Calculated properties

When Co migration by the interstitial mechanism in TaN (space group P-62m) is calculated with RPBE on r2SCAN geometries (remark: not checked against measurements), the migration barrier (along [001]) is 1.64 eV and the migration barrier (in all three dimensions) is 2.59 eV.
We ran PBEsol on r2SCAN geometries on interstitial niobium ($\mathrm{Nb_{i}}$) diffusion in TiTaN$_2$ (space group I4$_1$/amd) (an ordered alloy) (remark: not checked against measurements) and found that its migration barrier (in all three dimensions) is 1.82 eV, its solution energy at the highest saddle (against bulk Nb) is 10.42 eV, its energy of the true interstitial above the lowest form, where it takes a host atom's site is 0.83 eV and its migration barrier as a true interstitial, never resting on a host atom's site is 0.98 eV.
We ran r²SCAN on interstitial germanium ($\mathrm{Ge_{i}}$) diffusion in MoC (space group P-6m2) (remark: not checked against measurements) and found that its migration barrier (within the (001) plane) is 1.63 eV, its upper bound on the migration barrier (in all three dimensions) is 4.53 eV, its solution energy at the highest saddle (against bulk Ge) is 8.83 eV, its energy of the true interstitial above the lowest form, where it takes a host atom's site is 0.64 eV and its migration barrier as a true interstitial, never resting on a host atom's site is 3.86 eV.
When palladium diffusion by exchange with a vacancy in HfN (space group Fm-3m) (on N's site, paired with a vacancy of N) is calculated with r²SCAN (remark: not checked against measurements; activation energies built on it missed their lab check), the migration barrier (in all three dimensions) is 3.31 eV and the top of the highest hop in which the guest moves (above the lowest guest-vacancy pair) is 2.83 eV.
When bismuth diffusion by exchange with a vacancy in IrAl (space group Pm-3m) (on Al's site, paired with a vacancy of Al) is calculated with optB86b-vdW on r2SCAN geometries (remark: not checked against measurements; an upper bound; activation energies built on it missed their lab check), the migration barrier (in all three dimensions) is 1.81 eV and the top of the highest hop in which the guest moves (above the lowest guest-vacancy pair) is 1.02 eV.
When diffusion of beryllium-site magnesium via beryllium vacancies in wurtzite BeO (space group P6$_3$mc) (path: the lowest for long-range travel within one plane, charge -2) is calculated with PBEsol (remark: not checked against measurements), the migration barrier is 1.60 eV.
When antimony diffusion by exchange with a vacancy in IrSi (space group Pnma) (on Si's site, paired with a vacancy of Si, axes b < a < c) is calculated with r²SCAN (remark: not checked against measurements; an upper bound; activation energies built on it missed their lab check), the migration barrier (along [010]) is 1.52 eV, the upper bound on the migration barrier (in all three dimensions) is 3.16 eV and the top of the highest hop in which the guest moves (above the lowest guest-vacancy pair) is 1.42 eV.
We ran optB86b-vdW on r2SCAN geometries on cadmium diffusion by exchange with a vacancy in Pd$_2$Si (space group P-62m) (on Pd's site, paired with a vacancy of Pd) (remark: not checked against measurements; activation energies built on it missed their lab check) and found that its migration barrier (within the (001) plane) is 1.29 eV, its upper bound on the migration barrier (in all three dimensions) is 1.47 eV and its top of the highest hop in which the guest moves (above the lowest guest-vacancy pair) is 0.31 eV.
We ran r²SCAN on diffusion of oxygen-site sulfur via oxygen vacancies in hexagonal GeO$_2$ (path: the lowest for long-range travel along one line, charge +2) (remark: not checked against measurements) and found that its migration barrier is 2.91 eV.
We ran r²SCAN on Ru migration by the vacancy mechanism in Ni3Si (space group Pm-3m) (on Ni's site, paired with a vacancy of Ni) (remark: not checked against measurements; an upper bound; activation energies built on it missed their lab check) and found that its migration barrier (in all three dimensions) is 1.25 eV and its top of the highest hop in which the guest moves (above the lowest guest-vacancy pair) is 1.23 eV.
When platinum diffusion by exchange with a vacancy in TiB$_2$ (space group P6/mmm) (on Ti's site, paired with a vacancy of Ti) is calculated with PBEsol on r2SCAN geometries (remark: not checked against measurements; activation energies built on it missed their lab check), the migration barrier (within the (001) plane) is 5.47 eV, the upper bound on the migration barrier (in all three dimensions) is 9.03 eV and the top of the highest hop in which the guest moves (above the lowest guest-vacancy pair) is 2.51 eV.
When indium diffusion by exchange with a vacancy in RuSi (space group Pm-3m) (on Si's site, paired with a vacancy of Si) is calculated with optB86b-vdW on r2SCAN geometries (remark: not checked against measurements; activation energies built on it missed their lab check), the migration barrier (in all three dimensions) is 2.14 eV and the top of the highest hop in which the guest moves (above the lowest guest-vacancy pair) is 2.14 eV.
We ran r²SCAN on boundary diffusion of the substitutional-Ru/Rh-site-vacancy pair along the Σ3 (111) symmetric tilt boundary with [1-10] tilt axis in CsCl-type RhAl (remark: not checked against measurements) and found that its migration barrier (along [1-10]) is 2.84 eV, its migration barrier (along [11-2]) is 2.84 eV, its migration barrier in the easiest direction minus the bulk's is -1.41 eV and its migration barrier in the easiest direction minus the bulk's, plus the segregation energy is -1.47 eV.
We ran PBEsol on r2SCAN geometries on interstitial copper ($\mathrm{Cu_{i}}$) diffusion in Ta$_4$N$_3$ (space group I4/mmm) (vacancy-ordered rock-salt structure) (remark: not checked against measurements; a lower path may be missing) and found that its migration barrier (within the (001) plane) is 4.46 eV, its upper bound on the migration barrier (in all three dimensions) is 4.77 eV and its solution energy at the highest saddle (against bulk Cu) is 7.65 eV.
We ran optB86b-vdW on r2SCAN geometries on interstitial osmium ($\mathrm{Os_{i}}$) diffusion in NbC (space group Fm-3m) (remark: not checked against measurements) and found that its migration barrier (in all three dimensions) is 1.17 eV and its solution energy at the highest saddle (against bulk Os) is 10.10 eV.
When interstitial silver ($\mathrm{Ag_{i}}$) diffusion in Ta$_2$AlC (space group P6$_3$/mmc) is calculated with HSE06 on r2SCAN geometries (remark: not checked against measurements; a hybrid on so coarse a k-mesh is unreliable in a metal), the migration barrier (within the (001) plane) is 0.38 eV.